Simulation summary

When the gas-phase reaction Hf(tBu)(OMe)3 → Hf(OMe)3 + tBu is calculated with a collision-limit estimate on CCSD(T)//PBE0-D3(BJ) (remark: not checked against measurements), the upper bound on log10(k∞/s⁻¹) at 200 °C is -8.8, the upper bound on log10(k∞/s⁻¹) at 300 °C is -3.5 and the upper bound on log10(k∞/s⁻¹) at 400 °C is 0.2.
When the gas-phase reaction CH4 → CH3 + H is calculated with a collision-limit estimate on r²SCAN-D4//PBE0-D3(BJ) (remark: not checked against measurements), the upper bound on log10(k∞/s⁻¹) at 200 °C is -29.2, the upper bound on log10(k∞/s⁻¹) at 300 °C is -21.0 and the upper bound on log10(k∞/s⁻¹) at 400 °C is -15.3.
We ran a collision-limit estimate on PBE0-D3(BJ) on the gas-phase reaction Cu(nacnac)(CO) → Cu(nacnac) + CO (nacnac: N,N'-dimethyl-2,4-pentanediiminato) (remark: not checked against measurements) and found that its upper bound on log10(k∞/s⁻¹) at 200 °C is 2.3, its upper bound on log10(k∞/s⁻¹) at 300 °C is 5.1 and its upper bound on log10(k∞/s⁻¹) at 400 °C is 7.0.
We ran a collision-limit estimate on CCSD(T)//PBE0-D3(BJ) on the gas-phase reaction Zr(CH2Ph)Cl3 → ZrCl3 + CH2Ph (remark: not checked against measurements) and found that its upper bound on log10(k∞/s⁻¹) at 200 °C is -10.4, its upper bound on log10(k∞/s⁻¹) at 300 °C is -5.2 and its upper bound on log10(k∞/s⁻¹) at 400 °C is -1.6.
We ran a collision-limit estimate on CCSD(T)//PBE0-D3(BJ) on the gas-phase reaction LaCp2I → LaCp2 + I (remark: not checked against measurements; a large T1 diagnostic) and found that its upper bound on log10(k∞/s⁻¹) at 200 °C is -29.0, its upper bound on log10(k∞/s⁻¹) at 300 °C is -21.2 and its upper bound on log10(k∞/s⁻¹) at 400 °C is -15.7.
When the gas-phase reaction NiCl2(tmeda) → NiCl(tmeda) + Cl (tmeda: tetramethylethylenediamine) is calculated with a collision-limit estimate on PBE0-D3(BJ) (remark: not checked against measurements), the upper bound on log10(k∞/s⁻¹) at 200 °C is -22.5, the upper bound on log10(k∞/s⁻¹) at 300 °C is -15.6 and the upper bound on log10(k∞/s⁻¹) at 400 °C is -10.7.
When the gas-phase reaction Sc(SiH3)Cl2 → ScCl2 + SiH3 is calculated with a collision-limit estimate on r²SCAN-D4//PBE0-D3(BJ) (remark: not checked against measurements), the upper bound on log10(k∞/s⁻¹) at 200 °C is -6.8, the upper bound on log10(k∞/s⁻¹) at 300 °C is -2.6 and the upper bound on log10(k∞/s⁻¹) at 400 °C is 0.3.
We ran a collision-limit estimate on r²SCAN-D4//PBE0-D3(BJ) on the gas-phase reaction V(O)Me3 → V(O)Me2 + Me (remark: not checked against measurements) and found that its upper bound on log10(k∞/s⁻¹) at 200 °C is -8.6, its upper bound on log10(k∞/s⁻¹) at 300 °C is -3.9 and its upper bound on log10(k∞/s⁻¹) at 400 °C is -0.6.
We ran a collision-limit estimate on ωB97M-V//PBE0-D3(BJ) on the gas-phase reaction BMe2(NCO) → BMe2 + NCO (remark: not checked against measurements) and found that its upper bound on log10(k∞/s⁻¹) at 200 °C is -44.4, its upper bound on log10(k∞/s⁻¹) at 300 °C is -33.3 and its upper bound on log10(k∞/s⁻¹) at 400 °C is -25.5.
When the gas-phase reaction [GaCl2(SMe)]2 → 2 GaCl2(SMe) is calculated with a collision-limit estimate on ωB97M(2)//PBE0-D3(BJ) (remark: not checked against measurements), the upper bound on log10(k∞/s⁻¹) at 200 °C is 2.5, the upper bound on log10(k∞/s⁻¹) at 300 °C is 5.5 and the upper bound on log10(k∞/s⁻¹) at 400 °C is 7.6.
When the gas-phase reaction InMe2(nBu) → InMe2 + nBu is calculated with a collision-limit estimate on CCSD(T)//PBE0-D3(BJ) (remark: not checked against measurements), the upper bound on log10(k∞/s⁻¹) at 200 °C is -8.4, the upper bound on log10(k∞/s⁻¹) at 300 °C is -3.5 and the upper bound on log10(k∞/s⁻¹) at 400 °C is 0.0.
We ran a collision-limit estimate on CCSD(T)//PBE0-D3(BJ) on the gas-phase reaction GaH2I → GaHI + H (remark: not checked against measurements) and found that its upper bound on log10(k∞/s⁻¹) at 200 °C is -19.1, its upper bound on log10(k∞/s⁻¹) at 300 °C is -12.8 and its upper bound on log10(k∞/s⁻¹) at 400 °C is -8.4.
When the gas-phase reaction SnCl3(OiPr) → SnCl2(OiPr) + Cl is calculated with a collision-limit estimate on PBE0-D3(BJ) (remark: not checked against measurements), the upper bound on log10(k∞/s⁻¹) at 200 °C is -20.8, the upper bound on log10(k∞/s⁻¹) at 300 °C is -14.1 and the upper bound on log10(k∞/s⁻¹) at 400 °C is -9.5.
When the gas-phase reaction MoCl5(PH3) → MoCl5 + PH3 is calculated with a collision-limit estimate on ωB97M-V//PBE0-D3(BJ) (remark: not checked against measurements), the upper bound on log10(k∞/s⁻¹) at 200 °C is 10.2, the upper bound on log10(k∞/s⁻¹) at 300 °C is 11.3 and the upper bound on log10(k∞/s⁻¹) at 400 °C is 12.1.
When the gas-phase reaction AlMe2(NHiPr) → AlMe2 + NHiPr is calculated with a collision-limit estimate on r²SCAN-D4//PBE0-D3(BJ) (remark: not checked against measurements), the upper bound on log10(k∞/s⁻¹) at 200 °C is -24.8, the upper bound on log10(k∞/s⁻¹) at 300 °C is -17.0 and the upper bound on log10(k∞/s⁻¹) at 400 °C is -11.5.
When the gas-phase reaction InH2(NHMe) → InH2 + NHMe is calculated with a collision-limit estimate on CCSD(T)//PBE0-D3(BJ) (remark: not checked against measurements), the upper bound on log10(k∞/s⁻¹) at 200 °C is -14.4, the upper bound on log10(k∞/s⁻¹) at 300 °C is -8.7 and the upper bound on log10(k∞/s⁻¹) at 400 °C is -4.8.
When the gas-phase reaction SnH3(NH2) → SnH2(NH2) + H is calculated with a collision-limit estimate on r²SCAN-D4//PBE0-D3(BJ) (remark: not checked against measurements), the upper bound on log10(k∞/s⁻¹) at 200 °C is -15.3, the upper bound on log10(k∞/s⁻¹) at 300 °C is -9.8 and the upper bound on log10(k∞/s⁻¹) at 400 °C is -5.8.
When the gas-phase reaction In(allyl) → In + allyl is calculated with a collision-limit estimate on ωB97M(2)//PBE0-D3(BJ) (remark: not checked against measurements; spin-orbit coupling is treated only roughly), the upper bound on log10(k∞/s⁻¹) at 200 °C is -4.9, the upper bound on log10(k∞/s⁻¹) at 300 °C is -1.3 and the upper bound on log10(k∞/s⁻¹) at 400 °C is 1.2.
When the gas-phase reaction Zr(NCO)(OMe)3 → Zr(OMe)3 + NCO is calculated with a collision-limit estimate on ωB97M-V//PBE0-D3(BJ) (remark: not checked against measurements), the upper bound on log10(k∞/s⁻¹) at 200 °C is -36.3, the upper bound on log10(k∞/s⁻¹) at 300 °C is -26.6 and the upper bound on log10(k∞/s⁻¹) at 400 °C is -19.7.
We ran a collision-limit estimate on ωB97M(2)//PBE0-D3(BJ) on the gas-phase reaction ScCl3(PMe3) → ScCl3 + PMe3 (remark: not checked against measurements) and found that its upper bound on log10(k∞/s⁻¹) at 200 °C is 1.2, its upper bound on log10(k∞/s⁻¹) at 300 °C is 4.2 and its upper bound on log10(k∞/s⁻¹) at 400 °C is 6.3.
When the gas-phase reaction Al(OH)3 → Al(OH)2 + OH is calculated with a collision-limit estimate on CCSD(T)//PBE0-D3(BJ) (remark: not checked against measurements), the upper bound on log10(k∞/s⁻¹) at 200 °C is -41.3, the upper bound on log10(k∞/s⁻¹) at 300 °C is -31.0 and the upper bound on log10(k∞/s⁻¹) at 400 °C is -23.7.
We ran a collision-limit estimate on r²SCAN-D4//PBE0-D3(BJ) on the gas-phase reaction Ca(OiPr)2 → Ca(OiPr) + OiPr (remark: not checked against measurements) and found that its upper bound on log10(k∞/s⁻¹) at 200 °C is -24.4, its upper bound on log10(k∞/s⁻¹) at 300 °C is -16.9 and its upper bound on log10(k∞/s⁻¹) at 400 °C is -11.6.
When the gas-phase reaction SiHMe3 → SiMe3 + H is calculated with a collision-limit estimate on PBE0-D3(BJ) (remark: not checked against measurements), the upper bound on log10(k∞/s⁻¹) at 200 °C is -24.4, the upper bound on log10(k∞/s⁻¹) at 300 °C is -17.1 and the upper bound on log10(k∞/s⁻¹) at 400 °C is -12.1.
We ran a collision-limit estimate on ωB97M-V//PBE0-D3(BJ) on the gas-phase reaction Mo(cod)(CO)4 → Mo(CO)4 + cod (cod: 1,5-cyclooctadiene) (remark: not checked against measurements) and found that its upper bound on log10(k∞/s⁻¹) at 200 °C is -4.7, its upper bound on log10(k∞/s⁻¹) at 300 °C is -0.3 and its upper bound on log10(k∞/s⁻¹) at 400 °C is 2.8.
When the gas-phase reaction YCl2 → YCl + Cl is calculated with a collision-limit estimate on PBE0-D3(BJ) (remark: not checked against measurements), the upper bound on log10(k∞/s⁻¹) at 200 °C is -39.3, the upper bound on log10(k∞/s⁻¹) at 300 °C is -29.8 and the upper bound on log10(k∞/s⁻¹) at 400 °C is -23.1.
We ran a collision-limit estimate on PBE0-D3(BJ) on the gas-phase reaction SnF2Cl2 → SnFCl2 + F (remark: not checked against measurements) and found that its upper bound on log10(k∞/s⁻¹) at 200 °C is -30.2, its upper bound on log10(k∞/s⁻¹) at 300 °C is -21.9 and its upper bound on log10(k∞/s⁻¹) at 400 °C is -16.1.
We ran a collision-limit estimate on ωB97M(2)//PBE0-D3(BJ) on the gas-phase reaction AlMe3 → AlMe2 + Me (remark: not checked against measurements) and found that its upper bound on log10(k∞/s⁻¹) at 200 °C is -20.8, its upper bound on log10(k∞/s⁻¹) at 300 °C is -14.0 and its upper bound on log10(k∞/s⁻¹) at 400 °C is -9.2.
We ran a collision-limit estimate on ωB97M(2)//PBE0-D3(BJ) on the gas-phase reaction Cu(iPr-fmd) → Cu + iPr-fmd (iPr-fmd: N,N'-diisopropylformamidinato) (remark: not checked against measurements) and found that its upper bound on log10(k∞/s⁻¹) at 200 °C is -13.8, its upper bound on log10(k∞/s⁻¹) at 300 °C is -8.4 and its upper bound on log10(k∞/s⁻¹) at 400 °C is -4.6.
We ran a collision-limit estimate on ωB97M-V//PBE0-D3(BJ) on the gas-phase reaction [Sr(OiPr)2]2 → 2 Sr(OiPr)2 (remark: not checked against measurements) and found that its upper bound on log10(k∞/s⁻¹) at 200 °C is -6.7, its upper bound on log10(k∞/s⁻¹) at 300 °C is -1.7 and its upper bound on log10(k∞/s⁻¹) at 400 °C is 1.8.
We ran a collision-limit estimate on CCSD(T)//PBE0-D3(BJ) on the gas-phase reaction InMe2(NCO) → InMe2 + NCO (remark: not checked against measurements) and found that its upper bound on log10(k∞/s⁻¹) at 200 °C is -26.6, its upper bound on log10(k∞/s⁻¹) at 300 °C is -18.7 and its upper bound on log10(k∞/s⁻¹) at 400 °C is -13.2.
We ran a collision-limit estimate on ωB97M-V//PBE0-D3(BJ) on the gas-phase reaction SiI2 → SiI + I (remark: not checked against measurements) and found that its upper bound on log10(k∞/s⁻¹) at 200 °C is -13.6, its upper bound on log10(k∞/s⁻¹) at 300 °C is -8.5 and its upper bound on log10(k∞/s⁻¹) at 400 °C is -4.9.
When the gas-phase reaction TaCl5 → TaCl4 + Cl is calculated with a collision-limit estimate on PBE0-D3(BJ) (remark: not checked against measurements), the upper bound on log10(k∞/s⁻¹) at 200 °C is -21.3, the upper bound on log10(k∞/s⁻¹) at 300 °C is -14.5 and the upper bound on log10(k∞/s⁻¹) at 400 °C is -9.8.